Simulation summary

ZrV5Ir2 (P-4m2) by PET-MAD-S 1.6 (machine-learned potential) → second-order elastic constant C44 84.93 GPa, maximum phonon frequency at Γ (simulation cell) 344.2 cm⁻¹, Hill-averaged Poisson ratio 0.297, longitudinal sound velocity vl (polycrystalline) 5.451 km/s, polycrystalline transverse sound velocity 2.931 km/s, Debye temperature ΘD from the average sound velocity 398.3 K
AuAlTe2 (I-42d) by N12 → second-order elastic constant C44 28.19 GPa, Hill-averaged Poisson ratio 0.329, longitudinal sound velocity vl (polycrystalline) 3.483 km/s, polycrystalline transverse sound velocity 1.757 km/s, Debye temperature ΘD from the average sound velocity 189.9 K